DFT results

Within binary-encounter-Bethe (BEB) theory on Hartree-Fock orbitals with an ωB97M-V threshold, gaseous Mo(CO)4(OH2) (name: aquatetracarbonylmolybdenum) (remark: not checked against measurements; Hartree-Fock's electronic state may differ from DFT's) is found to have an electron-impact TICS at 8 eV of 0.0957 Å², an electron-impact TICS at 10 eV of 1.07 Å², an electron-impact TICS at 12 eV of 2.09 Å², an electron-impact TICS at 15 eV of 3.34 Å², an electron-impact TICS at 20 eV of 6.11 Å² and an electron-impact TICS at 30 eV of 11.6 Å².
the first transition state in the aqueous cleavage of the Si-Si bond of Si(OH)3-SiH2OH (a cluster model of silicon) by F⁻ (3 further explicit waters, etchant at 1 mol/L, associative path; at this point: Si-F forms) was studied in B3LYP-D4/C-PCM, where its Si–Si distance to the leaving group equals 2.324 Å, its magnitude of the imaginary wavenumber equals 118 cm⁻¹, its incipient Si–F bond length equals 2.282 Å and its forming bond–leaving group bond angle equals 71 °.
Within B2GP-PLYP-D3(BJ)//ωB97X-D3(BJ), the reaction SiCl2BrI(g) + e⁻ → SiCl2I⁻(g) + Br(g) (remark: not checked against measurements) is found to have a 0 K thermochemical threshold energy of 0.76 eV.
Within rev-vdW-DF2//r2SCAN+rVV10, the reaction H2O(g) → O(surface) + H2(g) on clean Ru(0001) surface after uptake of 4.0 O atoms/nm² (0.76 nm² surface cell) (remark: r2SCAN+rVV10 missed its lab check) is found to have a mean energy of reaction for building up this coverage from zero of -0.71 eV.
Within r2SCAN+rVV10, a Pca2_1 ZrO2 (111) slab in vacuum (5 cation layers) (c as polar axis, positive polar surface functionalized with OH⁻ and negative one with H⁺, areal density 2 per 46 Å² each) (remark: not checked against measurements) is found to have a d_1,2 (cation layers numbered from the P+ surface) of 2.943 Å, a d_2,3 (cation layers numbered from the P+ surface) of 2.893 Å, a d_3,4 (cation layers numbered from the P+ surface) of 2.893 Å and a d_4,5 (cation layers numbered from the P+ surface) of 2.944 Å.
the polar Pca2₁ phase of ZrO2 with 3.12 cat.% Ca and 6.25 cat.% Nb (σ = 0, Zr29Nb2CaO64 SQS (one configuration), monodomain, direction 1 = longest axis, direction 3 = +P defined from the fluorite structure) was studied in PBEsol (remark: not checked against measurements), where its piezo coefficient d33 equals -2.4 pm/V, its piezo coefficient d31 equals -3.0 pm/V, its piezo coefficient d32 equals -3.1 pm/V, its piezo coefficient d15 equals -3.1 pm/V, its piezo coefficient d24 equals 10.6 pm/V and its thin-film piezoelectric coefficient d33,f along c, substrate-clamped equals -4.33 pm/V.
An unsupported (110) film with a thickness of 0.57 nm, made of CuAl2 [I4/mcm] (5-atomic-layer slab with two Al-terminated surfaces, each cleaved 1.35 Å above the underlying Al layer, top side carrying an ordered H adlayer of 4.9 × 10¹⁴ atoms/cm²) was studied in r2SCAN, where its z(H) − z(highest film atom) equals 1.04 Å and its shortest H–Al adsorbate–substrate distance equals 1.78 Å.
Within ωB97X-D3(BJ), the gas-phase abstraction GeCl4 + SiH3 → GeCl3 + SiH3Cl is found to have a length of the newly formed Si–Cl bond in the second product of 2.05 Å, a Mayer bond order of the second product's new silicon–chlorine bond of 1.13 and a Hirshfeld partial charge q(Si) in the second product of 0.34 e.
A C atom (bonded to 3 H and Si; one of 3 alike) of intact adsorbed SiMe3Cl on amorphous Al2O3 with 7.2 F atoms/nm² (areal coverage of 0.90 per square nanometer) was studied in r2SCAN ΔSCF on r2SCAN+rVV10 geometries (remark: its lab check passed, but had no case like this; one small patch, and a learned potential made the glass; the surface is metastable, as it has a lower form), where its binding energy Eb of the carbon 1s level with respect to the vacuum level of the surface without adsorbates (calibrated to one measured line) equals 290.31 eV.
An O atom (of a hydroxyl; neighbours Ga at 1.88 Å (which has 3 O), In at 2.21 Å (6 O); H at 0.964 Å; 0.96 Å from the defect) at an O vacancy holding two H (charge +2; as one H on metal and a hydroxyl; the missing O was bonded to 1 In, 1 Ga and 1 Zn; nearest metals Ga at 1.8 Å, In at 2.1 Å, Zn at 2.6 Å, Ga at 3.1 Å and Zn at 3.8 Å) in reduced-density amorphous InGaZnO4 (ρ = 4.75 g cm⁻³) was studied in LAK ΔSCF on r2SCAN geometries (remark: a learned potential made the glass; without the cell's charged background, about 0.2 eV higher per unit of positive charge), where its EB(O 1s) − ⟨EB(O 1s, defect-free film)⟩ equals 2.52 eV.
Within B2GP-PLYP-D3(BJ)//ωB97X-D3(BJ), gaseous BMe2Br (name: bromodimethylborane) is found to have a VIE of 10.23 eV and an adiabatic IE of 10.04 eV.
rock-salt AlN co-doped with 8.33 at.% Ca and 8.33 at.% Si (cation basis) (relaxed lattice parameters and positions (zero stress), one Al40Ca4Si4N48 SQS, no configurational averaging) was studied in HSE06 on r2SCAN+rVV10 geometries (remark: not checked against measurements), where its highest occupied level relative to that of the wurtzite phase, aligned at the anions equals 0.20 eV and its lowest unoccupied level relative to that of the wurtzite phase, aligned at the anions equals 0.84 eV.
an isolated pair of neutral Zn and Mo atoms (lowest electronic state found, spin-unrestricted) was studied in scalar-relativistic r2SCAN, where its difference between the numbers of majority- and minority-spin electrons at 2.2 Å equals 6, its difference between the numbers of majority- and minority-spin electrons at 2.4 Å equals 6 and its difference between the numbers of majority- and minority-spin electrons at 2.6 Å equals 6.
gaseous Mo(CO)4(CNMe)⁺ (doublet, cation of: tetracarbonyl(methyl isocyanide)molybdenum) was studied in ωB97X-D3(BJ), where its Hirshfeld charge on Mo equals 0.44 e, its minimum Hirshfeld fragment charge of one carbonyl ligand equals 0.04 e, its max. signed Hirshfeld charge on one CO ligand equals 0.10 e, its Hirshfeld charge on the methyl isocyanide ligand equals 0.30 e, its unpaired spin population on molybdenum from Hirshfeld analysis equals 0.73 and its lowest Hirshfeld ligand spin population ρs(CO) equals 0.00.
A Hf atom (bonded to 3 N and 2 C, and to 2 Si of the surface) of intact adsorbed HfCp(NMe2)3 on clean (001)-oriented C54 TiSi2 surface (areal coverage of 0.64 per square nanometer) was studied in r2SCAN ΔSCF on r2SCAN+rVV10 geometries (remark: not checked against measurements; the thin slab distorts; the surface is metastable, as it has a lower form; partly dissociated, with a bond stretched by over 18%; less sure for a transition metal in a compound), where its core-level Hf 4f7/2 binding-energy shift (relative to Hf bonded to 3 N and 5 C in gaseous HfCp(NMe2)3, after adding the adsorbate-free surface's work function) equals -1.09 eV, its initial-state part of the Hf 4f7/2 shift (relative to Hf bonded to 3 N and 5 C in gaseous HfCp(NMe2)3, after adding the adsorbate-free surface's work function) equals 1.55 eV and its final-state (screening) part of the Hf 4f7/2 shift (relative to Hf bonded to 3 N and 5 C in gaseous HfCp(NMe2)3, after adding the adsorbate-free surface's work function) equals -2.64 eV.
gaseous Zr(NCO)(OMe)2 (name: (isocyanato)dimethoxozirconium) was studied in ωB97M-V//ωB97X-D3(BJ) (remark: not checked against measurements), where its adiabatic IE equals 6.37 eV.
Mo on Ga's site in beta-Ga2O3 [C2/m] (on the 4i site with 4 O neighbours at a mean 1.85 Å, with the pure elements as reservoirs) was studied in rev-vdW-DF2 with HSE06 band edges (remark: not checked against measurements), where its energy of defect formation with the Fermi level at the gap centre equals 0.45 eV and its preferred defect charge q with the electron chemical potential at mid-gap equals 2 e.
Within HSE06 on r2SCAN+rVV10 geometries, SrTiO3 in the perovskite structure with 1 H_i and 1 Ti-site Sc per 8 f.u. (lowest-energy config. found, stress σ = 0, s.g. P1) (remark: not checked against measurements) is found to have a calculated energy gap of 3.5 eV.
Within r2SCAN+rVV10, the reaction O-H* + HfCp2Me2 → O-Hf(C5H5)2Me* + CH4 (HfCp2Me2 = bis(cyclopentadienyl)dimethylhafnium) at a full inhibitor layer of (dimethylamino)trimethylsilane (bound by SiMe3(NMe2) + H* → SiC3H9* + C2H7N; 2.5 per nm²), less one molecule per cell, on amorphous HfO2 with 6.7 OH per nm² (1.19 nm² cell) (remark: one patch of a glass that a learned potential made) is found to have a H–C distance between the reacting atoms in the transition state of 1.28 Å, a Hf–O distance between the reacting atoms in the transition state of 3.67 Å, an O–H distance between the reacting atoms in the transition state of 1.38 Å and a Hf–C distance between the reacting atoms in the transition state of 2.38 Å.
Ru on N's site in Mo2N [I41/amd] was studied in r2SCAN, where its q_Bader(Ru) equals -0.62 e, its local magnetic moment on Ru equals 0.0 μB, its defect relaxation volume equals 16.0 Å³, its shortest Ru-N interatomic distance equals 2.15 Å and its shortest Ru-Mo interatomic distance equals 2.25 Å.
the reaction H2* + Cl* → HCl* + H* on Rh(111) precovered with 6.0 I per nm² (surface cell area 1.01 nm²) was studied in r2SCAN+rVV10//rev-vdW-DF2 (remark: the same calculation in rev-vdW-DF2 missed its lab check on clean surfaces' barriers; DFT didn't follow the whole path; the slab's lower magnetic state isn't used), where its Ea relative to separately adsorbed reactants equals 1.23 eV and its Ea of the reverse step, with the products adsorbed apart as the reference equals 0.79 eV.
gaseous SnOBr2 (name: dibromooxotin) was studied in ωB97X-D3(BJ), where its harmonic vibrational frequency of mode 1 of 6 (ascending order) equals 82 cm⁻¹, its harmonic vibrational frequency of mode 2 of 6 (ascending order) equals 128 cm⁻¹, its harmonic vibrational frequency of mode 3 of 6 (ascending order) equals 141 cm⁻¹, its harmonic vibrational frequency of mode 4 of 6 (ascending order) equals 273 cm⁻¹, its harmonic vibrational frequency of mode 5 of 6 (ascending order) equals 292 cm⁻¹ and its harmonic vibrational frequency of mode 6 of 6 (ascending order) equals 864 cm⁻¹.
Within HSE06 (partly with r2SCAN force constants) + T-matrix and Boltzmann transport, interstitial F in diamond-cubic Ge [Fd-3m] (charge -1, no free-carrier scattering, 1e20 defects/cm³) (remark: the same calculation in r2SCAN missed its lab check on dopants that give free carriers) is found to have a phonon thermal conductivity kph at 300 K for a Casimir length of 20 nm of 7.73 W/(m K), a phonon thermal conductivity kph at 300 K for a Casimir length of 100 nm of 16.2 W/(m K) and a phonon thermal conductivity kph at 300 K for a Casimir length of 1000 nm of 30.0 W/(m K).
A C atom (bonded to 2 H, O and C; one of 3 alike) of gaseous triethoxyarsine (As(OEt)3) (free gas-phase molecule) was studied in HSE06 ΔSCF on r2SCAN+rVV10 geometries (remark: its lab check passed, but lacked some of these elements), where its C 1s CEBE (vs. vacuum, calibrated to one measured line) equals 292.02 eV and its C 1s XPS peak shift in binding energy, referenced to C with 4 bonded H neighbours in CH4 vapour equals 1.18 eV.